one Fe adatom at the A step of Pt(111), the step with a square microfacet / transition-state theory on PBEsol (remark: the same calculation in r2SCAN+rVV10 missed its lab check on barriers; the prefactor is assumed, and may be tenfold off) / step-down rate per path via exchange with a step-edge atom at 25 °C: 1.6e+06 s⁻¹ / step-down rate per path via exchange with a step-edge atom at 100 °C: 3e+07 s⁻¹ / step-down rate per path via exchange with a step-edge atom at 250 °C: 8.3e+08 s⁻¹ / step-down rate per path via exchange with a step-edge atom at 400 °C: 5.3e+09 s⁻¹
a single Ag adatom at a B step (with a triangular microfacet) of Hf(0001) / transition-state theory on r2SCAN+rVV10 with PBEsol's prefactor (remark: this method missed its lab check on barriers; the slab's magnetism may be an artefact; the prefactor is assumed, and may be tenfold off) / step-down rate per path via exchange with a step-edge atom at 25 °C: 0.032 s⁻¹ / step-down rate per path via exchange with a step-edge atom at 100 °C: 18 s⁻¹ / step-down rate per path via exchange with a step-edge atom at 250 °C: 23000 s⁻¹ / step-down rate per path via exchange with a step-edge atom at 400 °C: 1.2e+06 s⁻¹
a single Au adatom at an A step (with a square microfacet) of Ti(0001) / transition-state theory on r2SCAN+rVV10 with PBEsol's prefactor (remark: this method missed its lab check on barriers; the prefactor is assumed, and may be tenfold off) / step-down rate per path via exchange with a step-edge atom at 25 °C: 2e+08 s⁻¹ / step-down rate per path via exchange with a step-edge atom at 100 °C: 1.2e+09 s⁻¹ / step-down rate per path via exchange with a step-edge atom at 250 °C: 9.5e+09 s⁻¹ / step-down rate per path via exchange with a step-edge atom at 400 °C: 3e+10 s⁻¹
single Ni adatom at a close-packed step of Ag(100) / transition-state theory on r2SCAN+rVV10 (remark: this method missed its lab check on barriers; the adatom is metastable, as it's lower once it enters or rearranges the surface; functionals disagree on its spin; the prefactor is assumed, and may be tenfold off) / step-down rate per path via exchange with a step-edge atom at 25 °C: 1.7e+07 s⁻¹ / step-down rate per path via exchange with a step-edge atom at 100 °C: 2.1e+08 s⁻¹ / step-down rate per path via exchange with a step-edge atom at 250 °C: 3.5e+09 s⁻¹ / step-down rate per path via exchange with a step-edge atom at 400 °C: 1.7e+10 s⁻¹
one Zn adatom at the A step of Ni(111), the step with a square microfacet / transition-state theory on r2SCAN+rVV10 with RPBE's prefactor (remark: this method missed its lab check on barriers; the prefactor is assumed, and may be tenfold off) / step-down rate per path via exchange with a step-edge atom at 25 °C: 99 s⁻¹ / step-down rate per path via exchange with a step-edge atom at 100 °C: 11000 s⁻¹ / step-down rate per path via exchange with a step-edge atom at 250 °C: 2.3e+06 s⁻¹ / step-down rate per path via exchange with a step-edge atom at 400 °C: 4.5e+07 s⁻¹
one Al adatom at the A step of Zr(0001), the step with a square microfacet / transition-state theory on RPBE with PBEsol's prefactor (remark: the same calculation in r2SCAN+rVV10 missed its lab check on barriers; the program warned about an electronic state; the slab's magnetism may be an artefact; the prefactor is assumed, and may be tenfold off) / step-down rate per path via exchange with a step-edge atom at 25 °C: 5.3e+09 s⁻¹ / step-down rate per path via exchange with a step-edge atom at 100 °C: 2e+10 s⁻¹ / step-down rate per path via exchange with a step-edge atom at 250 °C: 9e+10 s⁻¹
single Ru adatom at an A step (with a square microfacet), with Si in every third site of its edge, of Ru(0001) / transition-state theory on r2SCAN+rVV10 with PBEsol's prefactor (remark: this method missed its lab check on barriers; functionals disagree on its spin; the slab's magnetism may be an artefact; the added element's arrangement is assumed; the prefactor is assumed, and may be tenfold off) / step-down rate per path via exchange with a step-edge atom at 25 °C: 8.4e+06 s⁻¹ / step-down rate per path via exchange with a step-edge atom at 100 °C: 1.1e+08 s⁻¹ / step-down rate per path via exchange with a step-edge atom at 250 °C: 2.1e+09 s⁻¹ / step-down rate per path via exchange with a step-edge atom at 400 °C: 1.1e+10 s⁻¹
one Cu adatom at the A step of Mg(0001), the step with a square microfacet / transition-state theory on r2SCAN+rVV10 (remark: this method missed its lab check on barriers; the adatom is metastable, as it's lower once it enters or rearranges the surface; the prefactor is assumed, and may be tenfold off; only a scale, as the barrier is under 3 kT) / step-down rate per path via exchange with a step-edge atom at 25 °C: 1.1e+12 s⁻¹ / step-down rate per path via exchange with a step-edge atom at 100 °C: 1.1e+12 s⁻¹ / step-down rate per path via exchange with a step-edge atom at 250 °C: 1.1e+12 s⁻¹ / step-down rate per path via exchange with a step-edge atom at 400 °C: 1.1e+12 s⁻¹
a single Fe adatom at a close-packed step of Rh(100) / transition-state theory on r2SCAN+rVV10 with PBEsol's prefactor (remark: this method missed its lab check on barriers; the program warned about an electronic state; the slab's magnetism may be an artefact; the prefactor is assumed, and may be tenfold off) / step-down rate per path via exchange with a step-edge atom at 25 °C: 3e-06 s⁻¹ / step-down rate per path via exchange with a step-edge atom at 100 °C: 0.013 s⁻¹ / step-down rate per path via exchange with a step-edge atom at 250 °C: 180 s⁻¹ / step-down rate per path via exchange with a step-edge atom at 400 °C: 36000 s⁻¹
a single Ta adatom at an A step (with a square microfacet) of Pd(111) / transition-state theory on RPBE with PBEsol's prefactor (remark: the same calculation in r2SCAN+rVV10 missed its lab check on barriers; the adatom is metastable, as it's lower once it enters or rearranges the surface; the slab's magnetism may be an artefact; the prefactor is assumed, and may be tenfold off) / step-down rate per path via exchange with a step-edge atom at 25 °C: 1.3e+07 s⁻¹ / step-down rate per path via exchange with a step-edge atom at 100 °C: 1.6e+08 s⁻¹ / step-down rate per path via exchange with a step-edge atom at 250 °C: 2.7e+09 s⁻¹ / step-down rate per path via exchange with a step-edge atom at 400 °C: 1.3e+10 s⁻¹
a single Sn adatom at a close-packed step of Nb(110) / transition-state theory on RPBE with PBEsol's prefactor (remark: the same calculation in r2SCAN+rVV10 missed its lab check on barriers; the slab's magnetism may be an artefact; the prefactor is assumed, and may be tenfold off) / step-down rate per path via exchange with a step-edge atom at 25 °C: 780 s⁻¹ / step-down rate per path via exchange with a step-edge atom at 100 °C: 57000 s⁻¹ / step-down rate per path via exchange with a step-edge atom at 250 °C: 7.5e+06 s⁻¹ / step-down rate per path via exchange with a step-edge atom at 400 °C: 1.1e+08 s⁻¹
single Ni adatom at a close-packed step of Ta(110) / transition-state theory on r2SCAN+rVV10 with PBEsol's prefactor (remark: this method missed its lab check on barriers; the program warned about an electronic state; the slab's magnetism may be an artefact; the prefactor is assumed, and may be tenfold off) / step-down rate per path via exchange with a step-edge atom at 25 °C: 0.40 s⁻¹ / step-down rate per path via exchange with a step-edge atom at 100 °C: 140 s⁻¹ / step-down rate per path via exchange with a step-edge atom at 250 °C: 110000 s⁻¹ / step-down rate per path via exchange with a step-edge atom at 400 °C: 4.4e+06 s⁻¹